Computed values

## AlRbBr6 in P1
r²SCAN+rVV10 results
electrons per atom (filled shells, Rb 4p): 6.0
band centre from the valence band top (filled shells, Rb 4p): -9.35 eV
electrons per atom (filled shells, Al 3p): 1.6
electrons per atom (filled shells, Br 4p): 5.3
band centre from the valence band top (filled shells, Br 4p): -1.49 eV

## VHfO4 in C2/m
r²SCAN+U results
elastic constant (C44): 43.0 GPa
elastic constant (C55): 41.3 GPa
elastic constant (C66): 32.7 GPa
elastic constant (C15): -6.4 GPa
elastic constant (C25): -20.9 GPa
elastic constant (C35): -26.5 GPa

## C18H12FeN5O3 in P21
r²SCAN+rVV10 results
volume: 10 Å³ per atom

## LiCuZrTe3 in C2/m
r²SCAN+rVV10 results
quadrupole coupling size (Cu): 20.8 MHz
highest NQR line (Cu): 10.7 MHz
field gradient Vzz (Zr): -4.79 ×10²¹ V/m²
field gradient's asymmetry (Zr): 0.17
quadrupole coupling size (Zr): 20.4 MHz
highest NQR line (Zr): 6.08 MHz

## GaZn2IrBa in P4/mmm
r2SCAN results
colour CIELAB (L*): 69
colour CIELAB (a*): 0.00
colour CIELAB (b*): -6
colour CIELAB (C*): 6

## PuSrBa2O6 in P21/c
r²SCAN+U results
energy above hull: 0.0 meV/atom
density: 6.80 g/cm³

## GaCuHfSc in F-43m
r2SCAN results
mean Bader basin volume (Sc): 11.3 Å³
mean Bader basin volume (Hf): 17.0 Å³
mean Bader basin volume (Cu): 19.2 Å³
mean Bader basin volume (Ga): 22.8 Å³

## Al2Np in Fd-3m
r2SCAN results
reflectance (450 nm): 56 %
reflectance (550 nm): 57 %
reflectance (633 nm): 59 %
reflectance (650 nm): 60 %

## BaAg2GeS4 in I222
r2SCAN results
energy of formation: -0.9 eV per atom

## CuS3O9 in Cc
r2SCAN results
field gradient Vzz (Cu): -18.3 ×10²¹ V/m²
field gradient's asymmetry (Cu): 0.03
quadrupole coupling size (Cu): 97.6 MHz
highest NQR line (Cu): 48.8 MHz

## InAgCuLa in F-43m
r2SCAN results
unscreened plasma energy of free electrons: 4.18 eV
lowest plasmon: 11.67 eV
plasmonic quality −ε1/ε2 at 633 nm: 0.79
sunlight absorbed by an opaque piece: 40 %
daylight through a 10 nm film: 36 %
mean interband ε2 from 800 to 2500 nm: 34

## Sc2NiGe2 in P4/mbm
r2SCAN results
electrons per atom (filled shells, Sc 3d): 2.0
band centre from the Fermi level (filled shells, Sc 3d): -1.93 eV
electrons per atom (filled shells, Ni 3d): 8.8
band centre from the Fermi level (filled shells, Ni 3d): -2.03 eV
electrons per atom (filled shells, Ge 4s): 1.4
band centre from the Fermi level (filled shells, Ge 4s): -9.19 eV

## Y2NiAl8 in P4/mmm
r2SCAN results
field gradient Vzz (Y): 0.52 ×10²¹ V/m²
field gradient's asymmetry (Y): 0.00

## Cs2Mg3SiAs4 in C222
r²SCAN+rVV10 results
electron density of states mass: 1.4 m_e
effective density of conduction states at 300 K: 4.3e+19 per cm³
distance to the next conduction band: 0.19 eV
hole mass: 0.95 m_e
hole density of states mass: 1.0 m_e
effective density of valence states at 300 K: 2.6e+19 per cm³

## AgCuLa2 in Pmc21
r2SCAN results
interband ε2 (3 eV): 6.6
interband ε2 (5 eV): 4.3

## SrWO2N in P1
r2SCAN results
electrons per atom (filled shells, W 5d): 3.6
band centre from the Fermi level (filled shells, W 5d): -5.45 eV
electrons per atom (filled shells, O 2p): 5.1
band centre from the Fermi level (filled shells, O 2p): -5.77 eV
electrons per atom (filled shells, N 2p): 4.2
band centre from the Fermi level (filled shells, N 2p): -4.76 eV

## Ca3Co3(AsO4)4 in P21/c
r²SCAN+U results
hole mass (along b): 25 m_e

## Ni7Sr9O21 in R-3c
HSE06 results
sizes of the largest moments within atomic spheres (Ni): 1.70 μB

## Np2PdBaS4 in Cmcm
HSE06 results
calculated band gap: 0.7 eV

## Cr2MnTl3S6 in C2/m
r2SCAN results
band centre from the Fermi level (filled shells, Cr 3d): -2.54 eV
electrons per atom (filled shells, S 3p): 4.7
band centre from the Fermi level (filled shells, S 3p): -3.24 eV

## MnYKSe3 in Cmcm
r²SCAN+rVV10 results
field gradient Vzz (Mn): -3.05 ×10²¹ V/m²
field gradient's asymmetry (Mn): 0.06
quadrupole coupling size (Mn): 24.4 MHz
highest NQR line (Mn): 7.30 MHz

## IrCrPdO6 in P-31c
r2SCAN results
resistivity times mean free path along worst axis: 79.2 ×10⁻¹⁶ Ω m²
spin polarisation of current: 100 %

## Bi2CeCs3S6 in C2/m
r²SCAN+rVV10 results
electrons per atom (filled shells, Cs 5p): 6.0
band centre from the valence band top (filled shells, Cs 5p): -9.74 eV
electrons per atom (filled shells, Ce 5d): 1.7
electrons per atom (filled shells, Ce 4f): 1.2
band centre from the valence band top (filled shells, Ce 4f): -0.29 eV
electrons per atom (filled shells, Bi 6s): 2.0

## C8H8CuN6O4 in P21/c
r²SCAN+rVV10 results
energy above hull: 421 meV/atom
cohesive energy: 4.71 eV/atom
density: 1.98 g/cm³